DFT results

Within B3LYP-D4/C-PCM, the first transition state in the aqueous cleavage of the Sn-O bond of Sn(CH3)2(OH)-OSn(OH)2CH3 (a cluster model of a tin-oxo resist) by HF (3 further explicit waters, etchant at 1 mol/L, a path on which the metal first binds the new group; at this point: Sn-F forms and 3 H transfers) is found to have an internuclear distance of the scissile Sn–O bond to the leaving group of 2.019 Å, an imaginary frequency magnitude of 94 cm⁻¹, a Sn-F distance (forming bond) of 2.544 Å and a bond angle between the attacking and departing groups of 80 deg.
Within B3LYP-D4/C-PCM, the first transition state in the aqueous cleavage of the Sn-O bond of Sn(CH3)(OH)2-OSn(OH)2CH3 (a cluster model of a tin-oxo resist) by two HF (3 further explicit waters, etchant at 1 mol/L, its parts already together, a path on which the metal first binds the new group; at this point: Sn-F forms and H transfer) is found to have an internuclear distance of the scissile Sn–O bond to the leaving group of 2.132 Å, an imaginary frequency magnitude of 41 cm⁻¹, a Sn-F distance (forming bond) of 2.740 Å and a bond angle between the attacking and departing groups of 81 deg.